(cyclopentadienyl)tris(dimethylamido)hafnium adsorbed on a full inhibitor layer of butanoic acid (bound by nPrCOOH + OH* → C4H7O2* + H2O; 3.4 per nm²), less one molecule per cell, on amorphous SiO2 film surface with an areal OH density of 4.1/nm² (supercell area of 1.45 nm²) was studied in rev-vdW-DF2//r2SCAN+rVV10 (remark: not checked against measurements; one patch of a glass that a learned potential made; the slab has a lower form), where its energy of molecular adsorption, with negative values meaning bound equals -1.10 eV.

Within optB88-vdW//r2SCAN+rVV10, tetrakis(dimethylamido)hafnium adsorbed on a full inhibitor layer of ethanol (bound by EtOH → C2H5O* + ½ H2; 6.7 per nm²), less one molecule per cell, on clean (110) facet of W (supercell area of 1.48 nm²) (remark: not checked against measurements; its electronic state is in doubt; the reference layer relaxed to a lower form) is found to have an energy of molecular adsorption, with negative values meaning bound of -0.84 eV.

Tetrakis(tert-butoxo)hafnium adsorbed on a full inhibitor layer of acetic acid (bound by AcOH + NH2* → C2H3O2* + NH3; 4.3 per nm²) on NH2/NH-terminated amorphous Si3N4 (4.3 NH2/nm², 4.3 NH/nm²) (supercell area of 1.16 nm²) was studied in r2SCAN+rVV10 (remark: not checked against measurements; crowded by its periodic images; one patch of a glass that a learned potential made; the slab has a lower form), where its energy of molecular adsorption, with negative values meaning bound equals -0.97 eV.

Within optB88-vdW//r2SCAN+rVV10, MoCl5 adsorbed on a full inhibitor layer of trimethoxy(propyl)silane (bound by Si(nPr)(OMe)3 + H* → SiC5H13O2* + CH4O; 1.8 per nm²) on O-terminated TiN(111) with 1 ML O on the sites of the next N layer and H on 1/3 of the O atoms (supercell area of 1.62 nm²) (remark: not checked against measurements; the adsorbed precursor is ionized, so this holds only at about one per cell) is found to have an energy of molecular adsorption, with negative values meaning bound of -1.84 eV.

Tetrakis(ethylmethylamido)hafnium adsorbed on amorphous Al2O3 with no terminating surface groups (supercell area of 1.11 nm²) was studied in HSE06-D3(BJ)//r2SCAN+rVV10 (remark: not checked against measurements; crowded by its periodic images; includes a rearrangement of the surface; one patch of a glass that a learned potential made), where its energy of molecular adsorption, with negative values meaning bound equals -4.66 eV.

Bis(ethylcyclopentadienyl)ruthenium adsorbed on a full inhibitor layer of acetic acid (bound by AcOH → C2H3O2* + ½ H2; 7.6 per nm²) on bare Ru(0001) (1.57 nm² cell) was studied in r2SCAN+rVV10 (remark: not checked against measurements), where its energy of molecular adsorption, with negative values meaning bound equals -0.53 eV.

(cyclopentadienyl)trimethoxohafnium adsorbed on clean (110) facet of Mo (supercell area of 1.12 nm²) was studied in rev-vdW-DF2//r2SCAN+rVV10 (remark: this method missed its lab check on desorption), where its energy of molecular adsorption, with negative values meaning bound equals -2.90 eV.

Dimethylbis(methylcyclopentadienyl)hafnium adsorbed on a full inhibitor layer of aniline (bound by aniline + OH* → C6H6N* + H2O; 4.2 per nm²), less one molecule per cell, on amorphous HfO2 film surface with an areal OH density of 6.7/nm² (supercell area of 1.19 nm²) was studied in HSE06-D3(BJ)//r2SCAN+rVV10 (remark: not checked against measurements; one patch of a glass that a learned potential made), where its energy of molecular adsorption, with negative values meaning bound equals -0.90 eV.

1,2-ethanedithiol adsorbed on bare Cu(111) (0.88 nm² cell) was studied in r2SCAN+rVV10, where its energy of molecular adsorption, with negative values meaning bound equals -1.23 eV.

Tetrakis(dimethylamido)hafnium adsorbed on a full inhibitor layer of pyridine (bound by pyridine + H* → C5H6N*; 1.4 per nm²) on amorphous TiO2 film surface with an areal OH density of 4.1/nm² (supercell area of 1.46 nm²) was studied in optB88-vdW//r2SCAN+rVV10 (remark: not checked against measurements; one patch of a glass that a learned potential made; the reference layer relaxed to a lower form), where its energy of molecular adsorption, with negative values meaning bound equals -1.90 eV.

Within HSE06-D3(BJ)//r2SCAN+rVV10, tetrakis(dimethylamido)hafnium adsorbed on a full inhibitor layer of bis(dimethylamino)dimethylsilane (bound by SiMe2(NMe2)2 + H* → SiC4H12N* + C2H7N; 3.1 per nm²), less one molecule per cell, on amorphous Ta2O5 film surface with an areal OH density of 4.7/nm² (supercell area of 1.27 nm²) (remark: not checked against measurements; one patch of a glass that a learned potential made; the slab has a lower form) is found to have an energy of molecular adsorption, with negative values meaning bound of -0.96 eV.